Calculated properties

Pt6 Si1 Sr2 [C2/m], ε_[100] = -1.5%, uniaxial; DFT-PBEsol; density of states within about 0.2 eV of the Fermi level: 0.340 states/eV per atom; energy relative to the unstrained cell: 2.302 meV/atom; uniaxial stress, positive in tension: -2.627 GPa